First-principles data

RhMg2 (space group I4/mmm), structure optimized with r2SCAN | r2SCAN + spin-orbit coupling | mean Fermi velocity 8.23 ×10⁵ m/s
SnNiLu (space group Pnma), r2SCAN-optimized geometry with lattice parameters b < a < c | r²SCAN | mean Fermi velocity 5.22 ×10⁵ m/s
PdMg3 (space group P6_3cm), structure optimized with r2SCAN | LAK | mean Fermi velocity 7.61 ×10⁵ m/s
SnNi4Lu (space group F-43m), structure optimized with r2SCAN | PBEsol | mean Fermi velocity 2.73 ×10⁵ m/s
AuLaSb2 (space group P4/nmm), structure optimized with r2SCAN | r²SCAN (remark: without dispersion, so weakly bound layers or chains may lie too far apart) | mean Fermi velocity 10.7 ×10⁵ m/s
SnZnY (space group P6_3/mmc), structure optimized with r2SCAN | PBEsol | mean Fermi velocity 5.46 ×10⁵ m/s
Ru6Nb7B8 (space group P6/m), structure optimized with r2SCAN | r2SCAN + spin-orbit coupling | mean Fermi velocity 2.88 ×10⁵ m/s
Rh3Y2Ge (space group R-3m), structure optimized with r2SCAN | PBEsol | mean Fermi velocity 4.98 ×10⁵ m/s